First-principles data

| crystal | symmetry | system | method | remark | result |
|---|---|---|---|---|---|
| NaRhS2 | R-3m | - | DFT (PBEsol) | doubtful | mean electronic relative permittivity 11.54; long-wavelength refractive index (mean over directions) 3.397 |
| Al5GaTe6 | Cm, monoclinic | - | r2SCAN+D3(BJ) | - | formation energy -0.43 eV per atom |
| Ti3Ta3C2N4 | P3m1, trigonal | - | DFT (PBEsol) | - | density of states within about 0.4 eV of the Fermi level 0.372 states/eV per atom; shear modulus (Hill average) 181.9 GPa; Young's modulus (Hill average) 456.8 GPa; elastic constant C11 540.2 GPa; elastic constant C12 180.8 GPa; elastic constant C13 215.2 GPa |
| Y2PdAg | P4/mmm, tetragonal | - | PET-OMAD-S (machine-learned potential) | - | bulk modulus 80 GPa |
| YScAg4 | Cmmm, orthorhombic | - | DFT (PBEsol) | - | longitudinal speed of sound in a polycrystal 4.280 km/s; transverse speed of sound in a polycrystal 2.206 km/s; elastic Debye temperature 274.2 K |
| Rh3Zn2Sb | P-3m1, trigonal | +1% strain applied along the [11-20] axis | DFT (r2SCAN) | - | lowest optical phonon at the zone centre (negative if imaginary) 102.0 cm⁻¹ |
| Hf2NbSe2Te4 | P3m1, trigonal | [11-20] axis strained by +1.5%, remaining dimensions unchanged | r2SCAN+D3(BJ) | - | density of states within about 0.2 eV of the Fermi level 0.372 states/eV per atom; energy relative to the unstrained cell 1.640 meV/atom; uniaxial stress, positive in tension 1.332 GPa |
| Hf3NbCN3 | Pmm2, orthorhombic | - | DFT (r2SCAN) | - | volume 11.6 Å³ per atom |